First-principles data

(001)-oriented orthorhombic AuRa₂O₃ surface (Immm, #71), 6.7 Å thick film; MGGAC; density of states within about 0.2 eV of the Fermi level 0.071 states/eV per atom